When tetragonal Ga2PSb (P-4m2) is calculated with DFT (PBE), the lattice constant a is 4.138 Å, the unit cell dimension c is 5.885 Å, the crystallographic density D_x is 4.815 g/cc and the avg. NN distance r_NN is 2.497 Å.
Experiment gives RbC8 (Fddd) a = 4.95, c = 22.78 Å (on the paper's own axes). When stage-1 RbC8 (uniaxial [010] strain of -2.25%) is calculated with r2SCAN meta-GGA, the lattice constant a is 4.975 Å, the lattice parameter b is 8.391 Å, the unit cell dimension c is 22.61 Å, the crystallographic density D_x is 2.556 g/cc, the avg. NN distance r_NN is 1.597 Å and the minimum first-shell coordination distance d_min of Rb is 3.152 Å.
When orthorhombic TiTaGe2Si2 (F222) is calculated with r2SCAN meta-GGA, the lattice constant a is 4.904 Å, the lattice parameter b is 8.511 Å, the unit cell dimension c is 8.669 Å, the crystallographic density D_x is 7.897 g/cc, the avg. NN distance r_NN is 2.572 Å and the minimum first-shell coordination distance d_min of Si is 2.552 Å.
When trigonal GeSi7 (P3m1) is calculated with DFT (PBEsol), the lattice constant a is 3.843 Å, the unit cell dimension c is 12.71 Å, the crystallographic density D_x is 2.751 g/cc and the avg. NN distance r_NN is 2.358 Å.